In experiments on Sc2O3 (Ia-3), the formation enthalpy is -455.6 kcal/mol (298 K). With DFT (PBE), we obtain for Sc2O3 [R-3] (remark: doubtful: it includes the strain energy of another functional's geometry) a formation energy of -3.6 eV atom⁻¹.